Computed values

tetragonal CrFePtNi (No. 99), on the lattice of MoFePtNi by WC => net spin moment 0.94 μB/atom
orthorhombic CuInF4 (No. 65), +5.4% shear strain between [010] and [100] by DFT (PBE) => net spin moment 0.03 μB/atom
cubic IrFeCoSi (No. 216) by revPBE => net spin moment 1.16 μB/atom
BiVN2F2 (Cmmm) by DFT (PBE) => net spin moment 0.18 μB/atom